DFT results

transition-state theory on r2SCAN+rVV10 predicts that the reaction SiCl3* → SiCl2* + Cl* (further dissociation; following Si2Cl6 → SiCl3* + SiCl3*; the grafted Si is bonded to one O of the surface; SiCl3 = trichlorosilyl) on TiO2 (anatase, clean (101) surface) (1.16 nm² supercell) (remark: not checked against measurements; other bonds change too) has a log10 k (s⁻¹) for barrier crossing from the initial state of the path, 100 °C of -9.4, a log10 k (s⁻¹) for barrier crossing from the initial state of the path, 200 °C of -4.9, a log10 k (s⁻¹) for barrier crossing from the initial state of the path, 300 °C of -1.9 and a log10 k (s⁻¹) for barrier crossing from the initial state of the path, 400 °C of 0.2.